With rigid-ion Morse (force field), we obtain for BaSrZr2O6 in I-42m, no. 121 an incompressibility of 158 GPa.
With DFT-HSE06, we obtain for Cs2Ti2Te3Se in P1, no. 1 an incompressibility of 11 GPa.
With PET-MAD-S 1.6 (machine-learned potential), we obtain for PdSnTeSe3 in P21, no. 4 an incompressibility of 20 GPa.
With MACE-MPA-0 (machine-learned potential), we obtain for AuCu2Sn in Amm2, no. 38 an incompressibility of 89 GPa.
With DFT-PBEsol, we obtain for Co7Ga3 in C2/m, no. 12 an incompressibility of 206 GPa.
With DFT-PBEsol, we obtain for SrCaO4 in C2/m an incompressibility of 79 GPa.
Calculations on PtAg3 in C2/m, no. 12 with EAM (force field) yield an incompressibility of 139 GPa.
Calculations on Sn2SiGe2 in Cm with DFT-PBEsol yield an incompressibility of 57 GPa.
With PET-MAD-S 1.6+D3(BJ) (machine-learned potential), we obtain for CdZn6Te7 in R3m, no. 160 an incompressibility of 48 GPa.
Calculations on MnNb2S6 in C2/m, no. 12 with rVV10 (remark: not the ground state) yield an incompressibility of 44 GPa.
With PET-OMat-S (machine-learned potential), we obtain for Ti2WCo3Ge3 in Amm2, no. 38 an incompressibility of 186 GPa.
Calculations on PtNiCu6 in C2/m, no. 12 with EAM (force field) yield an incompressibility of 148 GPa.
Calculations on CoPtNi2 in I4/mmm, no. 139 with DFT-PBEsol yield an incompressibility of 240 GPa.
Calculations on SnSi2Ge3 in Cmc21 with SevenNet-0 (machine-learned potential) yield an incompressibility of 60 GPa.
With DFT-PBEsol, we obtain for Zr4NiGe in I422, no. 97 an incompressibility of 125 GPa.
Calculations on HfTiSi in P4/nmm, no. 129 with DFT-PBEsol yield an incompressibility of 148 GPa.
Calculations on K3TiCl6 in R-3, no. 148 with PET-OMat-S (machine-learned potential) yield an incompressibility of 16 GPa.
With DFT-PBEsol, we obtain for La4Bi2AsN2 in C2/m, no. 12 an incompressibility of 37 GPa.
Calculations on Pt2NiCuAl6 in P3m1, no. 156 with DFT-PBEsol yield an incompressibility of 143 GPa.
With DFT-r2SCAN, we obtain for RuCo4Ni3 in Pmm2, no. 25 (remark: doubtful) an incompressibility of 217 GPa.
Calculations on Mg2CdSc6In3 in C2/m with PET-MAD-S 1.6 (machine-learned potential) yield an incompressibility of 59 GPa.
With DFT-PBEsol, we obtain for CaMg2Y3 in P4/mmm, no. 123 an incompressibility of 34 GPa.
Calculations on LiFeHfTiO6 in R3, no. 146 with DFT-PBEsol yield an incompressibility of 142 GPa.
With DFT-PBEsol, we obtain for Pd3Au4 in Immm, no. 71 an incompressibility of 188 GPa.
With EAM (force field), we obtain for Ti4CuAl3 in R3m, no. 160 an incompressibility of 79 GPa.
With SevenNet-l3i5 (machine-learned potential), we obtain for YFeIrSi2 in I-4m2, no. 119 an incompressibility of 158 GPa.
With PET-OMat-S (machine-learned potential), we obtain for ordered Ta2Se1.5S1.5 in Pm, no. 6 an incompressibility of 83 GPa.
Calculations on HfLi2Au2Hg in Cm with DFT-r2SCAN yield an incompressibility of 63 GPa.
Calculations on La10ZnAgPb6 in P-31m with DFT-r2SCAN yield an incompressibility of 48 GPa.
Calculations on cesium lead iodide dibromide in Cmc21, no. 36 with DFT-r2SCAN yield an incompressibility of 16 GPa.
With DFT-PBEsol, we obtain for SrAl2As2 in P63/mmc, no. 194 an incompressibility of 59 GPa.
Calculations on ordered Mo2As2.5P0.5 in Cm, no. 8 with PET-MAD-S 1.6 (machine-learned potential) yield an incompressibility of 122 GPa.